Formula  Symmetry  System  Functional  Remark  Result
W  -  -  DFT-PBE  -  mean density of states in a window of roughly ±0.4 eV centred on E_F 0.481 states/eV per atom
TiWN  P3m1  -  vdW-DF-cx  -  mean density of states in a window of roughly ±0.4 eV centred on E_F 0.426 states/eV per atom
orthorhombic NiGe  Pnma  (010) surface, 7.0 Å film  DFT-PBE  -  mean density of states in a window of roughly ±0.4 eV centred on E_F 0.552 states/eV per atom
IrAgCuAl9  P4mm  Ir_Al^0 (next to 4 Ag and 8 Al), 24-atom supercell  DFT-PBE  -  mean density of states in a window of roughly ±0.4 eV centred on E_F 0.343 states/eV per atom
TaSe2  P63/mmc  -  PBE+D3(BJ)  doubtful  mean density of states in a window of roughly ±0.4 eV centred on E_F 0.648 states/eV per atom
Hf6CN3  Pm  Zr substituting for Hf (site 1 of 6), 8.33% Zr  r2SCAN+rVV10  -  mean density of states in a window of roughly ±0.4 eV centred on E_F 0.387 states/eV per atom
TiPtSe3Te  -  As_Te in a sheet, substitution level 1/6  DFT-PBEsol  -  mean density of states in a window of roughly ±0.4 eV centred on E_F 0.229 states/eV per atom
Mo2GaC MAX phase  P63/mmc  B_C, -0.75% biaxial strain in the (0001) plane (indexed on the ordered cell), 25% B doping  DFT-r2SCAN  -  mean density of states in a window of roughly ±0.4 eV centred on E_F 0.533 states/eV per atom
ZrN  P-3m1  C_N, substitution level 1/18  SCAN  -  mean density of states in a window of roughly ±0.4 eV centred on E_F 0.294 states/eV per atom
Ti2InN MAX phase  -  -  SCAN  -  mean density of states in a window of roughly ±0.4 eV centred on E_F 0.500 states/eV per atom
ordered Cs0.5Rb0.5SbO3  Fm-3m  -  DFT (LDA)  doubtful  mean density of states in a window of roughly ±0.4 eV centred on E_F 0.185 states/eV per atom
TiSe2  -  Sc_Ti in a sheet, doped with 25% scandium  DFT-PBEsol  -  mean density of states in a window of roughly ±0.4 eV centred on E_F 0.285 states/eV per atom
SnC  Pnnm  As_Sn, doped with 6.25% arsenic  DFT-PBE  -  mean density of states in a window of roughly ±0.4 eV centred on E_F 0.165 states/eV per atom
TaMoS2Se2  P-6m2  -  r2SCAN+rVV10  doubtful  mean density of states in a window of roughly ±0.4 eV centred on E_F 0.371 states/eV per atom
Pt5SbSi  P4/mmm  -  DFT-PBE  -  mean density of states in a window of roughly ±0.4 eV centred on E_F 0.407 states/eV per atom
fluorite-type CoSi2  -  Si_Co^0, 24-atom supercell  DFT-PBEsol  -  mean density of states in a window of roughly ±0.4 eV centred on E_F 0.265 states/eV per atom
CaCuO2  P4/mmm  Sr_Ca, substitution level 1/8  DFT-PBE  -  mean density of states in a window of roughly ±0.4 eV centred on E_F 0.193 states/eV per atom
Co4Cu3Ag  P-6m2  -  WC  -  mean density of states in a window of roughly ±0.4 eV centred on E_F 1.018 states/eV per atom; spin polarization near the Fermi level -64.60 %; maximum local spin moment 1.598 Bohr magnetons
Ta3Nb3CN5  P4mm  Se substituting for N (site 4 of 5), 5% Se  DFT-PBE  -  mean density of states in a window of roughly ±0.4 eV centred on E_F 0.348 states/eV per atom
BaSrNb2O6  Fm-3m  neutral Ba interstitial, 30-atom cell  revPBE  -  mean density of states in a window of roughly ±0.4 eV centred on E_F 0.271 states/eV per atom
MoVTe4  P-6m2  -  rev-vdW-DF2  -  mean density of states in a window of roughly ±0.4 eV centred on E_F 0.365 states/eV per atom; spin polarization near the Fermi level -17.34 %; maximum local spin moment 0.843 Bohr magnetons
ordered W0.5Mo0.5B2  R3m  C_B (site 3 of 4), doped with 6.25% carbon  revPBE  -  mean density of states in a window of roughly ±0.4 eV centred on E_F 0.290 states/eV per atom
Zr2TaC2N  I4/mmm  neutral N vacancy, 30-atom cell  MS2  -  mean density of states in a window of roughly ±0.4 eV centred on E_F 0.266 states/eV per atom
half-Heusler MgCuBi  -  Ge_Bi, substitution level 1/8  DFT-PBEsol  -  mean density of states in a window of roughly ±0.4 eV centred on E_F 0.173 states/eV per atom